[HSE06 on r2SCAN+rVV10 geometries] Ta_Hf–N_O pair at the (100) 180° domain wall in Pca2₁ HfO2, tetragonal mode flipped across the wall, polar layers aligned, charge state 0, fractional positions (0, 0, 0) and (0.25, -0.25, 0.25) in the non-polar parent cell, O site of coordination 3, 1 defect per 51 Å² of wall, O passing through the cation plane as the wall moves (remark: not checked against measurements): barrier for the same area of wall without the defect = 0.097 eV
[r²SCAN] amorphous oxide of Ga and Zn in the atomic ratio 2:1, Ga atom (bonded to 5 O; 2.45 Å from the defect) at interstitial H (charge +1; as a hydroxyl; nearest metals Zn at 2.4 Å, Ga at 2.4 Å, Ga at 2.6 Å, Zn at 2.6 Å and Ga at 2.8 Å) (remark: not checked against measurements; a learned potential made the glass; includes a lasting rearrangement of the glass; without the cell's charged background, about 0.2 eV higher per unit of positive charge; with the core hole its sign may differ): initial-state Ga 1s binding-energy shift (relative to its element's mean in the defect-free film) = -0.12 eV, initial-state Ga 1s binding-energy shift (relative to the same atom without the defect) = 0.24 eV
[r²SCAN] one carbon atom introduced into the amorphous Ta50C25N25 structure, one model cell, minimum-energy site, neighbouring Ta atoms at 2.07, 2.28, 2.31, 2.35 and 2.44 Å (remark: a most stable site has a host atom moved to another place, and a lower one may have been missed; a learned potential made the glass): vibrational frequency of C in the fixed host (lowest of three modes) = 402 cm⁻¹, vibrational frequency of C in the fixed host (middle of three modes) = 485 cm⁻¹, vibrational frequency of C in the fixed host (highest of three modes) = 635 cm⁻¹
[harmonic transition-state theory on optB88-vdW//rev-vdW-DF2] reaction Ir(EtCp)(cod)* → Ir(cod)* + (EtCp)* on Ir(211) precovered with 7.7 NH per nm², 1.82 nm² cell, cod: 1,5-cyclooctadiene (remark: the same calculation in rev-vdW-DF2 missed its lab check on clean surfaces' barriers; an adsorbed state may be short-lived; the saddle has no imaginary mode on a rigid slab; DFT didn't follow the whole path; may be too fast, as any rise to the separated fragments isn't counted): log10 of the forward rate constant in s⁻¹ (200 °C) = 1.4, log10 of the forward rate constant in s⁻¹ (300 °C) = 3.4, log10 of the forward rate constant in s⁻¹ (400 °C) = 4.9
[harmonic transition-state theory on rev-vdW-DF2] reaction Ru(Me-amd)2(CO)2* → Ru(Me-amd)2(CO)* + CO* on Ru(10-15) precovered with 1.8 Me-amd per nm², 1.69 nm² cell, Me-amd: N,N'-dimethylacetamidinate (remark: this method missed its lab check on clean surfaces' barriers; any barrier to entering the layer is left out; may be too fast, as any rise to the separated fragments isn't counted): log10 of the reaction probability per collision from the gas (300 °C, if the layer doesn't block it) = 0.0
[G0W0@ωB97X-D3(BJ)//ωB97X-D3(BJ)] gaseous MoSF, name: fluorosulfidomolybdenum (remark: not checked against measurements): binding energy of occupied level 7 (counted from the highest, with levels of like energy grouped) = 11.3 eV, binding energy of occupied level 8 (counted from the highest, with levels of like energy grouped) = 11.6 eV, binding energy of occupied level 9 (counted from the highest, with levels of like energy grouped) = 14.7 eV, binding energy of occupied level 10 (counted from the highest, with levels of like energy grouped) = 14.9 eV, binding energy of occupied level 11 (counted from the highest, with levels of like energy grouped) = 15.5 eV, binding energy of occupied level 12 (counted from the highest, with levels of like energy grouped) = 20.7 eV
[PBEsol ΔSCF on r2SCAN+rVV10 geometries] adsorbate-free β-Ga2O3(010), surface O atom (bonded to H and 2 Ga; donating an H bond to O; 0.1 Å below the adsorbate-free surface's top heavy atom; one of 2 alike) beside reacted H2O2 (split into O2 (on Ga) and 2 × H (on O)), adsorbate coverage of 0.73 per nm² (remark: its lab check passed, but had no case like this; the surface is metastable, as it has a lower form; other products may be lower): core-level O 1s binding energy (from the vacuum level of the adsorbate-free surface, calibrated to one measured line) = 537.68 eV, core-level O 1s binding-energy shift (relative to the substrate's own line) = 1.26 eV
[RPA@PBEsol//r2SCAN+rVV10] MoF6 on hydroxylated monoclinic HfO2(001) with 7.6 bridging OH per nm², intact molecule, surface coverage 0.95 nm^-2 (remark: not checked against measurements; at best metastable, as a reacted form is lower in r2SCAN+rVV10): adsorption energy (negative if bound) = -1.37 eV
[PBEsol on HSE06 geometries] sapphire (aluminium oxide), defect pair of a substitutional Ga impurity at the Al site and interstitial O, charge +1, spin 1/2, about C1 symmetry, nucleus: Al with 6 O at 1.76 to 1.96 Å, 1.77 Å from the atom with the most spin: quadrupole coupling eQVzz/h of ²⁷Al = -11.7 MHz, net spin on the atom (in its Voronoi cell) = -0.001 electrons
[HSE06 (relaxed in HSE06)] oxygen interstitial (O_i) in a-In-Ga-Zn-O with In:Ga:Zn = 5:1:6, site that relaxes to a peroxide ion in charge state 0, with one O bonded to two Zn at 1.97 and 1.99 Å and the second O to two In at 2.15 and 2.24 Å, EF = E_CBM, μ referenced to ½O2 (remark: a learned potential made the glass; not checked against measurements, and a related check on crystals missed; one site in one model; a lower form of another sort isn't counted): formation energy (charge -1) = 0.95 eV
[transition-state theory with Eckart tunneling on r2SCAN-D4//ωB97X-D3(BJ)] gas-phase reaction Si(OCH3)3(CH2CH2CH3) + Si(OH)(OSiH3)3 → Si(OH)(OCH3)2(CH2CH2CH3) + Si(OCH3)(OSiH3)3, second reactant: a molecular model of a lone silanol; surface modeled: silica (remark: not checked against measurements; one step's saddle wasn't found in DFT): log10 of the rate constant in cm³ molecule⁻¹ s⁻¹ (100 °C, high-pressure limit) = -28.5, log10 of the rate constant in cm³ molecule⁻¹ s⁻¹ (200 °C, high-pressure limit) = -26.5, log10 of the rate constant in cm³ molecule⁻¹ s⁻¹ (300 °C, high-pressure limit) = -25.2, log10 of the rate constant in cm³ molecule⁻¹ s⁻¹ (400 °C, high-pressure limit) = -24.2
[HSE06] alpha-quartz SiO2 (P3221), Zr on Si's site next to interstitial F, charge 0, spin 1/2, about C1 symmetry, nucleus: Zr with 4 O at 1.91 to 2.16 Å and 1 F at 2.07 Å, part of the defect, 2.16 Å from the atom with the most spin: net spin on the atom (in its Voronoi cell) = -0.009 electrons, net s spin on the atom (in its PAW sphere) = -0.003 electrons, net d spin on the atom (in its PAW sphere) = -0.006 electrons
[PBEsol on HSE06 geometries] GaN (gallium(III) nitride), defect pair of a substitutional Sc impurity at the Ga site and a missing Ga atom, charge -2, spin 1/2, about C1 symmetry, nucleus: Ga with 4 N at 1.92 to 1.96 Å, 1.92 Å from the atom with the most spin, the higher in isotropic coupling's size of 2 such: quadrupole coupling eQVzz/h of ⁶⁹Ga = 13.5 MHz, net spin on the atom (in its Voronoi cell) = -0.001 electrons
[CCSD(T)//PBE0-D3(BJ)] gas-phase reaction GaMe2(OAc) → GaMe2 + OAc (remark: not checked against measurements; the program warned about an electronic state): bond dissociation enthalpy at 298 K = 499.3 kJ/mol
[r²SCAN] GaAs (gallium(III) arsenide), defect pair of a substitutional Be impurity at the Ga site and an interstitial Li atom, charge 0, C3v symmetry, atom: the defect's Be, with 4 As and 1 Li as neighbours (remark: may depend on the cell's size and k-points): on-site force constant (stiffest axis, with all other atoms held) = 9.89 eV/Å², on-site force constant (middle axis, with all other atoms held) = 5.15 eV/Å², on-site force constant (softest axis, with all other atoms held) = 5.14 eV/Å²
[RPBE] diffusion of F along the coincidence interface between Rh(111) and N-terminated TiN(111), near-coincidence 16:13 cell, rotated through 13.9°, TiN layer under -0.4% and -0.4% in-plane strain (remark: the same calculation in r2SCAN missed its lab check; an idealized interface): energy of the substitutional F above the most stable state of F there = 0.19 eV, energy of the pair of substitutional F and a vacancy on Rh sites above the most stable state of F there = 0.00 eV
[r2SCAN-D4//ωB97X-D3(BJ)] homogeneous gas-phase protolytic reaction between SnCl4 and CH3SH producing Sn(CH3S)Cl3 and HCl (remark: the same calculation in ωB97M-V missed its lab check on activation energies): activation enthalpy at 298 K (from separated reactants, singlet path) = 28.1 kJ/mol
[HSE06] a Si vacancy near the interface of Si4O5N2 on Si(001), 3.3 Å into the Si from interface 2, at a site bonded to 4 Si, Fermi level at the VBM of Si, against Si (remark: one site in one model; includes a wider rearrangement of the stack; the carrier is trapped on other atoms nearby; its rebonding leaves an atom further out short of a bond; not converged with the cell's size; a broken-symmetry spin state; not checked against measurements): formation energy (charge 0) = 2.91 eV
[LAK on r2SCAN geometries] non-crystalline In–Ga–Zn oxide with [In]:[Ga]:[Zn] = 1:3:2, H on metal at interstitial H (charge -1) (remark: such values missed their lab check, which had only other elements; a learned potential made the glass; some sites aren't minima in HSE06; some sites include a lasting rearrangement of the glass; most sites probably have a lower form): size of the quadrupole coupling C_Q of ²H (mean over 31 sites) = 0.061 MHz, size of the quadrupole coupling C_Q of ²H (lowest of 31 sites) = 0.024 MHz, size of the quadrupole coupling C_Q of ²H (highest of 31 sites) = 0.105 MHz, scatter (1σ) of the size of the quadrupole coupling C_Q of ²H (over 31 sites) = 0.020 MHz, size of the quadrupole coupling C_Q of ²H (mean over the 5 sites where it's bonded to 1 Ga) = 0.078 MHz, size of the quadrupole coupling C_Q of ²H (mean over the 6 sites where it's bonded to 1 Ga and 1 Zn) = 0.069 MHz
[r2SCAN ΔSCF on HSE06 geometries] o-phase Hf0.5Zr0.5O2(100) on an amorphous SiO2 layer, O atom (bonded to 1 O at 1.45 Å, 1 Al at 1.98 Å and 1 Zr at 2.07 Å; bonded to the added Al; 1.6 Å into the orthorhombic Hf0.5Zr0.5O2 from the interface) at an O vacancy with 2 Al in place of Hf and Zr beside it (charge +2; 1.2 Å into the orthorhombic Hf0.5Zr0.5O2 from the interface) in a stack (remark: atoms' shifts narrowly missed their lab check; one small model of the interface; the alloy is an ordered stand-in; a final state kept from drawing electrons into an empty level): core-level O 1s binding-energy shift (relative to the mean line inside the orthorhombic Hf0.5Zr0.5O2 without the defect) = 2.90 eV
[ωB97M-V//ωB97X-D3(BJ)] the gas-phase oxidative addition Mo(EtCp)2 + CH3CH2I → Mo(C2H5)(EtCp)2I (remark: this method missed its lab check on transition metals' reaction enthalpies): reaction enthalpy at 298 K = -154.1 kJ/mol, Gibbs energy of reaction at 100 °C and 1 bar = -74.3 kJ/mol, Gibbs energy of reaction at 200 °C and 1 bar = -52.9 kJ/mol, Gibbs energy of reaction at 300 °C and 1 bar = -31.6 kJ/mol, Gibbs energy of reaction at 400 °C and 1 bar = -10.4 kJ/mol
[r²SCAN] amorphous oxide of In and Ga in the atomic ratio 2:1, In atom (bonded to 6 O; to 5 O without the defect; 3.85 Å from the defect) at an O vacancy (charge 0; the missing O was bonded to 2 In and 2 Ga; nearest metals In at 1.7 Å, Ga at 1.7 Å, In at 2.1 Å, Ga at 2.9 Å and Ga at 3.6 Å) (remark: not checked against measurements; a learned potential made the glass; includes a lasting rearrangement of the glass; with the core hole its sign may differ): initial-state In 1s binding-energy shift (relative to its element's mean in the defect-free film) = -0.46 eV, initial-state In 1s binding-energy shift (relative to the same atom without the defect) = -0.30 eV
[LC-ωPBE-D3(BJ)/SMD//B3LYP-D4 with no outer waters] the aqueous conversion of [WO(C6H4O2)(C6H5O2)2] (distorted octahedral, singlet, ligand bound by 4 phenolic O and 1 phenolic OH, protonated at coordinated phenolic O and phenolic O) to [WO(C6H4O2)(C6H5O2)2(H2O)] (octahedral, singlet, ligand bound by 4 phenolic O, protonated at phenolic O ×2), balanced by liquid water; ligand, in any protonation state: catecholate (remark: not checked against measurements): standard Gibbs energy change at 25 °C = 19.2 kJ/mol
[PBE0-D3(BJ)/SMD//B3LYP-D4] Ge–O bond cleavage in Ge(OH)3-OSiH3 (a cluster model of SiGe oxide) by aqueous OH⁻, associative pathway, 4 additional explicit waters, etchant concentration 1 mol/L (remark: this method missed its lab check): Gibbs energy of the reactant complex relative to the separated reactants (25 °C) = -12.0 kJ/mol, Gibbs energy of the first transition state relative to the separated reactants (Ge-O forms, 25 °C) = 17.7 kJ/mol, Gibbs energy of the first intermediate relative to the separated reactants (adduct, 25 °C) = 12.5 kJ/mol, Gibbs energy of the second intermediate relative to the separated reactants (adduct, 25 °C) = -20.5 kJ/mol, Gibbs energy of the third transition state relative to the separated reactants (Ge-O breaks, 25 °C) = 3.3 kJ/mol, Gibbs energy of the product complex relative to the separated reactants (25 °C) = -26.9 kJ/mol